{"compound": "Mn2IrRu2PtAl2", "space_group": "P-4m2", "system": "on the lattice of Mn2IrCo2PtAl2", "method": "r²SCAN", "C13 [GPa]": 211.5, "C33 [GPa]": 398.6, "C44 [GPa]": 175.2, "maximum site-projected spin moment [μB]": 3.451, "VRH Poisson's ratio": 0.286, "v_L (polycrystal) [km s⁻¹]": 6.159}